DFT results

Calculations on lone scandium atom on a free-standing one-layer h-BN membrane with a 21.8° pentagon/heptagon tilt grain boundary of the B-B bonded type with HSE06+rVV10 on r2SCAN+rVV10 geometries (remark: the same calculation in r2SCAN+rVV10 missed its lab check) yield an E_bind at the most favourable binding site, free-atom reference, positive when bound of 1.34 eV, an E_TS (through-sheet penetration, free atom = 0) of 2.12 eV, a ΔE at the most stable site, relative to an adatom on the defect-free sheet of -1.05 eV and an E_TS for penetration vs. adatom on the pristine sheet of 2.40 eV.

With HSE06, we obtain for dual cation-doped m-Hf0.5Zr0.5O2 (P21/c) with Al on 12.5% and Ti on 6.25% of cation sites and charge-compensating vacancies on 3.12% of O sites (fully relaxed, single Hf13Zr13Al4Ti2O62 SQS) (remark: not checked against measurements) a theoretical bandgap (counting any defect levels) of 4.7 eV.

With ωB97X-D3(BJ), we obtain for gaseous Sc(SH)⁺ (doublet, cation of: (sulfanyl)scandium) a Hirshfeld partial charge on scandium of 1.09 e, a total Hirshfeld charge of the mercapto group of -0.09 e, an unpaired spin population on scandium from Hirshfeld analysis of 1.00 and a Hirshfeld spin population on the sulfanyl ligand of 0.00.

With detailed balance with unit sticking on optB88-vdW//rev-vdW-DF2, we obtain for SiCl2F2 adsorbed on Si/Ti-terminated C54-TiSi2(131) (axes a < b < c) (remark: the same calculation in rev-vdW-DF2 missed its lab check on binding energies) a log10 of the desorption rate constant in s⁻¹ at 200 °C of 8.8, a log10 of the desorption rate constant in s⁻¹ at 300 °C of 10.0 and a log10 of the desorption rate constant in s⁻¹ at 400 °C of 10.9.